Simulation summary

crystal  system  theory  remark  result
wet-etch step in which HCl in water breaks the Ge-O bond of the GeO₂ cluster model Ge(OH)₃-OGe(OH)₃  extra explicit H2O: 3, etchant: 1 mol/L, preassociated, mechanism: associative  LC-ωPBE-D3(BJ)/SMD//B3LYP-D4  this method missed its lab check; the change with temperature is unreliable  base-10 logarithm of the per-bond Eyring rate in s⁻¹ at 80 °C and a pre-associated etchant concentration of 1 mol L⁻¹ 7.0
gas-phase dissociative electron attachment e⁻ + InH(NEtMe) → InH⁻ + NEtMe  -  PBE0-D3(BJ)//ωB97X-D3(BJ)  not checked against measurements  thermodynamic threshold (T = 0 K) 0.68 eV